First-principles data

LaCoSi3(100) surface [I4mm], 6.2-Å-thick slab by GGA-PBEsol -> E_surf 1.43 J/m^2